formula & case & theory & remark & result \\
\hline
germanium (100) surface in the 2×1 reconstruction with one chlorine atom at each end of every dimer & etch step (*Ge)2(*GeCl)GeCl + H2O(g) → (*Ge)2GeCl(OH) + *GeHCl (H2O breaking the Ge-Ge dimer bond), cell area 1.28 nm² & HSE06-D3(BJ)//r2SCAN+rVV10 & its k-points omit Γ, so the gap may be too wide & calculated E_gap (thin slab, incl. surface states, before reaction) 1.69 eV; pre-reaction highest occupied energy level of the slab with respect to vacuum -6.68 eV; energy of the lowest unoccupied state of the initial slab, referenced to vacuum -4.99 eV; calculated electronic gap of the thin slab model at the TS geometry, counting surface states 1.71 eV; calculated band gap of the thin slab with adsorbed products, including surface states 1.71 eV \\
Si(110), with one H on each top Si atom & etch step (*Si)(*SiH)2SiH + H2(g) → (*Si)(*SiH)SiH2 + *SiH2 (H2 breaking the Si-Si chain bond), 1.25 nm² cell & HSE06-D3(BJ)//r2SCAN+rVV10 & its k-points omit Γ, so the gap may be too wide & calculated E_gap (thin slab, incl. surface states, before reaction) 2.51 eV; pre-reaction highest occupied energy level of the slab with respect to vacuum -5.54 eV; energy of the lowest unoccupied state of the initial slab, referenced to vacuum -3.03 eV; calculated electronic gap of the thin slab model at the TS geometry, counting surface states 2.18 eV; calculated band gap of the thin slab with adsorbed products, including surface states 2.51 eV \\
amorphous Si3N4 surface with 4.3 F/nm² and 4.3 NH/nm² & etch step (*N)2SiF2 + CHF3(g) → (*N)SiF3 + *N(CHF2) (CHF3 breaking the Si-N back bond; once the site has reacted with 1 HF), 1.16 nm² slab cell, reaction at the Si with starting bonds of 1.58 and 1.58 Å to F and 1.72 and 1.74 Å to N, of which the 1.72 Å one is cleaved & r2SCAN+rVV10 & its edge-sharing tetrahedra may be unusually reactive; one patch of a glass that a learned potential made; one site of one small amorphous model; the surface is metastable, as it has a lower form & calculated band gap of the thin slab with adsorbed products, including surface states 4.26 eV \\
hydroxylated (101) face of α-cristobalite (SiO2) bearing 4.9 Q³ silanols per nm² & etch step (*O)3SiF + H2O(g) + H2O(g) → (*O)2SiF(OH) + *OH + H2O(g) (H2O breaking the Si-O back bond, with a second H2O as the proton's relay), cell area 1.63 nm² & HSE06-D3(BJ)//r2SCAN+rVV10 & - & calculated E_gap (thin slab, incl. surface states, before reaction) 7.75 eV; pre-reaction highest occupied energy level of the slab with respect to vacuum -9.15 eV; energy of the lowest unoccupied state of the initial slab, referenced to vacuum -1.40 eV; calculated electronic gap of the thin slab model at the TS geometry, counting surface states 7.37 eV; calculated Eg (thin slab with surface states, after the step, any gaseous product desorbed) 7.64 eV; top of the slab's occupied states relative to vacuum at the end of the step, with any evolved gas removed -9.01 eV \\